Calculated properties

Q: What does DFT-PBEsol give for TiSr2GeO6 (Fm-3m) (remark: doubtful)?
A: The CBM effective mass is 1.46 m0.

Q: What does DFT-PBEsol give for NbP4 (C2/c) (in the MoP4 lattice)?
A: The average nearest-neighbor distance ⟨dNN⟩ is 2.223 Å and the mean Nb-site bond distance (CN = 6) is 2.438 Å.

Q: What does HISS give for bct In (+1.6% [110] uniaxial strain)?
A: The density of states within about 0.2 eV of the Fermi energy is 0.357 states/eV per atom and the mean magnitude of the group velocity on the Fermi surface is 18.73 10⁵ m/s.

Task: estimate the rMS-RPBEl result for ZnNi2Pt (I-4m2).
Answer: formation energy per atom -0.25 eV/atom

Task: estimate the DFT-PBEsol result for CuRu2Ta (I-4m2) (in the TaRu2Pt lattice).
Answer: density of states within about 0.2 eV of the Fermi energy 1.446 states/eV per atom, mean magnitude of the group velocity on the Fermi surface 1.970 10⁵ m/s, degree of spin polarisation around EF 2.49 %, highest spin magnetic moment among all atomic sites 0.092 μ_B, directionally averaged bare plasma frequency 3.703 eV and in-plane Drude plasma frequency 3.910 eV

Q: What does DFT-PBEsol give for YSc2In3S6 (C2/m)?
A: The volume per atom is 22.5 A^3/atom.

Q: What does DFT-PBEsol give for As2SO6 (C2/c)?
A: The incompressibility is 17 GPa.

Q: What does DFT (r2SCAN) give for PtRh (P4/mmm)?
A: The ab-plane electron-phonon resistivity at room temperature is 7.535 μΩ cm, the ρc (phonon-limited, 300 K) is 6.954 μΩ cm, the dimensionless electron–phonon coupling λel-ph is 0.516 and the mean free path le of conduction electrons at room temperature is 5.371 nm.

Q: What does hybrid DFT (HSE06) give for InZn2AuLa (F222)?
A: The density of states within about 0.4 eV of the Fermi energy is 0.525 states/eV per atom.

Q: What does HISS give for PtGaGe (F-43m) (remark: without LO-TO splitting)?
A: The top zone-centre optical mode is 170 cm⁻¹.

Task: estimate the rVV10 result for SnSSe (P63mc).
Answer: lowest zone-centre optic mode frequency (negative when imaginary) 27.63 cm⁻¹

Q: What does CHGNet 0.3.0+D3(BJ) (machine-learned potential) give for Cd3Zn2Se3STe (Cm) (-1% uniaxial strain along [010])?
A: The lowest zone-centre optic mode frequency (negative when imaginary) is 19.95 cm⁻¹.